DFT results

We ran transition-state theory on ωB97M-V//r2SCAN+rVV10 on the reaction O-H* + O-SnCl3* → (O)2SnCl2* + HCl (later ligand exchange; following O-H* + SnCl4 → O-SnCl3* + HCl; the grafted Sn is bonded to one O and one OH of the surface) on a-SiO₂ surface, OH coverage 4.1 nm⁻² (surface cell area 1.45 nm²) (remark: r2SCAN+rVV10 missed its lab check on barriers; one patch of a glass that a learned potential made) and found that its log10 of the rate constant of crossing the barrier in s⁻¹ (100 °C) is -0.6, its log10 of the rate constant of crossing the barrier in s⁻¹ (200 °C) is 2.1, its log10 of the rate constant of crossing the barrier in s⁻¹ (300 °C) is 3.9 and its log10 of the rate constant of crossing the barrier in s⁻¹ (400 °C) is 5.1.